{"formula": "As2Se3 (amorphous)", "case": "one CO molecule, in the limiting constriction of one cell, whose centre lies 2.24 Å from the nearest atom of the undistorted network, shortest contact 2.77 Å for C···As", "xc": "r2SCAN+rVV10", "remark": "a learned potential made the glass; one of the path's saddles is unconfirmed, so the barrier may be too low; a lower path may be missing", "jump length across the barrier [Å]": 3.4, "maximum net displacement of a glass atom in the jump over the barrier [Å]": 0.8, "single-hop migration barrier from the shallower site (coarser settings) [eV]": 0.05, "barrier height of that single hop above the lower of its two minima, at coarser numerical settings [eV]": 0.84}
{"formula": "amorphous SiOₓ with x = 1.5 (modelled as Si44O66)", "case": "one He atom, at one cell's bottleneck, in a ring of 7 Si and 5 O atoms, centred 2.28 Å from the nearest atom of the undisturbed glass, closest contact He to O 2.38 Å", "xc": "r2SCAN+rVV10", "remark": "the glass is a bond-switching model", "jump length across the barrier [Å]": 4.9, "maximum net displacement of a glass atom in the jump over the barrier [Å]": 0.0, "single-hop migration barrier from the shallower site (coarser settings) [eV]": 0.20, "barrier height of that single hop above the lower of its two minima, at coarser numerical settings [eV]": 0.21}